Calculated properties

DFT (PBE) gives a neutral Te-on-Se antisite (Te(Se)) (next to 3 Bi and 3 Sb) in a sheet of Bi₂Sb₂Se₃Te₃ (20 atoms/cell) a thickness excluding van der Waals radii of 7.420 angstrom, an average outward displacement of the defect's nearest neighbors of 0.083 angstrom and a largest atomic shift in the host crystal of 0.162 angstrom.
DFT (PBEsol) gives the Ga₂GeSiO₇(0 1 0) surface (Cm) (12.4 Å slab) a ⟨dNN⟩ of 1.730 angstrom, a vertical distance between the film's topmost and bottommost nuclei of 11.48 angstrom and a shortest interatomic distance d_min of 1.604 angstrom.
DFT (PBEsol) gives the neutral Ge vacancy (V(Ge)) in GeSi₂ (P3̄m1) (-1.2% biaxial strain in the (0001) plane (cubic {111}), 54-atom supercell, Ge-rich conditions) a defect formation enthalpy ΔHf of 2.00 eV.
r2SCAN+SOC predicts that the neutral Hf vacancy (V(Hf)) in MoHfCN (P3m1) (36 atoms/cell) has a density of electronic states g(E) within roughly 0.4 eV on either side of the Fermi level of 0.302 states/eV per atom.
DFT (r2SCAN) gives the (110) surface of RhPtAl2 (P4/mmm) (4.4 Å film) (remark: doubtful: it includes the strain energy of another functional's geometry) a surface energy per unit area of 1.57 J m⁻².
DFT (r2SCAN) gives AlLiSi (P4/nmm) a cell parameter a of 3.999 angstrom and a unit cell dimension c of 6.668 angstrom.
DFT (PBEsol) predicts that In₂Ga₃BAl₂P₈ (Pm) has a formation energy per atom of -0.29 eV atom⁻¹.
DFT (PBEsol) gives a freestanding sheet of Ge₄H an electron affinity of 4.07 eV.